Calculated properties

Zr3MoSe6 (R-3) by PBEsol => average DOS within approximately ±0.2 eV of the Fermi level 0.502 states/eV per atom, near-E$_{F}$ spin polarization -11.40 %, largest atomic spin magnetic moment 0.878 Bohr magnetons
orthorhombic intermetallic TiNi$_{5}$ (Cmmm), (001) biaxial strain, ε = +1.5% by PBEsol => volume per atom 11.1 Å³ per atom
Cd6SSe2Te3 (Pmm2) by N12 (remark: without LO-TO splitting) => highest Γ-point phonon frequency 258 1/cm
Ag3AuIn5Sn3 (Cm) by PBEsol => volume per atom 23.9 Å³ per atom
MgCd3S2Se2 (R3m) by PBEsol => bulk modulus 55 GPa
trigonal Cd$_{2}$Hg$_{4}$S$_{3}$Se$_{3}$ (P3m1), (0001) biaxial strain, ε = +3.6% by Stillinger-Weber (force field) => energy difference ΔE with respect to the unstrained lattice 22.28 meV atom⁻¹, mean in-plane stress σ$_{∥}$ (positive = tensile) 3.630 GPa
tetragonal intermetallic Hf$_{2}$Fe$_{2}$In (P4/mbm) by LDA => average DOS within approximately ±0.2 eV of the Fermi level 0.925 states/eV per atom, near-E$_{F}$ spin polarization -22.16 %, largest atomic spin magnetic moment 1.443 Bohr magnetons
orthorhombic Zr$_{3}$Ni$_{4}$Ge$_{2}$Si$_{2}$ (Immm), +3% biaxial strain parallel to (010), zero out-of-plane strain by HISS => calculated energy gap 0.00 eV